Calculated properties

- KLaO2 (space group P63/mmc, #194): HSE06 hybrid DFT lowest optical phonon frequency at Γ (imaginary shown as negative) 34.59 cm-1